{"formula": "TiAl3", "sg": "I4/mmm", "case": "Br trapped at a vacancy of Ti, Br next to 3 Ti and 9 Al, one Al atom moved from its own site to a site of Ti, including the vacancy's formation, Br taken from HBr with release of H2, removed Ti referred to the pure element", "xc": "r2SCAN+rVV10 on rescaled r2SCAN geometries", "remark": "not checked against measurements", "solution energy (without zero-point energy) [eV]": 4.17, "solution energy (with zero-point energy from r2SCAN) [eV]": 4.17}
{"formula": "Ir", "sg": "Fm-3m", "case": "Ar trapped at a vacancy, Ar coordinated by 12 Ir, vacancy formation energy included, referenced to Ar gas", "xc": "r2SCAN+rVV10 on rescaled r2SCAN geometries", "remark": "not checked against measurements", "solution energy (without zero-point energy) [eV]": 8.46, "solution energy (with zero-point energy from r2SCAN) [eV]": 8.49}
{"formula": "NbB2", "sg": "P6/mmm", "case": "beryllium interstitial defect (Be_i)", "xc": "RPBE on r2SCAN geometries", "remark": "not checked against measurements; it pushes an atom of B off its site", "solution energy (against bulk Be) [eV]": 4.85}
{"formula": "Mo3Al", "sg": "Pm-3n", "case": "calcium substitutional on molybdenum (Ca_Mo), chemical-potential range limited by precipitation of the pure elements or by vacancies forming spontaneously, without other compounds as competing phases", "xc": "RPBE on r2SCAN geometries", "remark": "not checked against measurements", "solution energy (Mo-rich, Ca from bulk Ca) [eV]": 3.38, "solution energy (Al-rich, Ca from bulk Ca) [eV]": 3.07}
{"formula": "an extra Ni atom in amorphous ZrSiO4", "case": "charge +1, Fermi level at mid-gap, mean over cells' lowest sites", "xc": "DD-PBE0 on r2SCAN geometries", "remark": "not checked against measurements; a learned potential made the glass", "solution energy (against a free Ni atom) [eV]": -3.55}
{"formula": "WN", "sg": "Pm-3m", "case": "platinum substitutional on tungsten (Pt_W)", "xc": "DFT-r2SCAN", "remark": "not checked against measurements", "solution energy (against bulk Pt and bulk W) [eV]": 3.24}
{"formula": "V2N", "sg": "P-31m", "case": "F trapped at a vacancy of N, ground-state N site, CN of F = 6 V, including the cost of creating the vacancy, F delivered from HF with H2 evolved, N to its elemental state", "xc": "DFT-r2SCAN", "remark": "not checked against measurements", "solution energy (without zero-point energy) [eV]": 4.74, "solution energy (with zero-point energy) [eV]": 4.68}
{"formula": "Mo3Si", "sg": "Pm-3n", "case": "manganese substitutional on silicon (Mn_Si)", "xc": "RPBE on r2SCAN geometries", "remark": "not checked against measurements", "solution energy (against bulk Mn and bulk Si) [eV]": 1.40}
{"formula": "TiSi", "sg": "Pnma", "case": "beryllium substitutional on silicon (Be_Si)", "xc": "PBEsol on r2SCAN geometries", "remark": "not checked against measurements", "solution energy (against bulk Be and bulk Si) [eV]": 0.96}
{"formula": "interstitially incorporated Ru in amorphous Sc2O3", "case": "charge q = -1, EF − E_VBM = Eg/2, mean of the per-cell minimum-energy sites", "xc": "DD-PBE0 on r2SCAN geometries", "remark": "not checked against measurements; a learned potential made the glass", "solution energy (against a free Ru atom) [eV]": -0.62}
{"formula": "W2C", "sg": "P-31m", "case": "antimony substitutional on tungsten (Sb_W), chemical-potential range limited by precipitation of the pure elements or by vacancies forming spontaneously, without other compounds as competing phases", "xc": "RPBE on r2SCAN geometries", "remark": "not checked against measurements", "solution energy (W-rich, Sb from bulk Sb) [eV]": 4.34, "solution energy (C-rich, Sb from bulk Sb) [eV]": 4.29}
{"formula": "interstitially incorporated Nb in amorphous W39Si23N38", "case": "inserted into the largest voids, then relaxed, average over sites", "xc": "PBEsol on r2SCAN geometries", "remark": "not checked against measurements; a learned potential made the glass; the glass settled further at some sites; an estimate, as the glass settled further at some sites", "solution energy (against bulk Nb) [eV]": -1.17}